Q: What does DFT-r2SCAN give for LuBiO3 (R3c)?
A: The r2SCAN electronic dielectric constant is 5.00.

Q: What does DFT-r2SCAN give for PrAsTe (Pnma)?
A: The r2SCAN electronic dielectric constant is 17.93.